CCSD(T)//ωB97X-D3(BJ) gives gaseous Mo(CO)2 (name: dicarbonylmolybdenum) (remark: a ground state's spin is unsure) an EA (adiabatic) of 1.46 eV.
CCSD(T)//ωB97X-D3(BJ) gives gaseous Ru(OMe)3 (name: trimethoxoruthenium) (remark: not checked against measurements; a ground state's spin is unsure) an EA (adiabatic) of 1.30 eV and an E(neutral) − E(anion) at the anion's equilibrium geometry of 1.85 eV.
ωB97M-V//ωB97X-D3(BJ) predicts that gaseous BCl(hmds) (name: (bis(trimethylsilyl)amido)chloroboron) (remark: not checked against measurements) has an adiabatic EA with rearrangement of the anion of 2.25 eV.
ωB97M-V//ωB97X-D3(BJ) predicts that gaseous V(NHMe)3 (name: tris(methylamido)vanadium) (remark: not checked against measurements) has an EA (adiabatic) of 0.48 eV.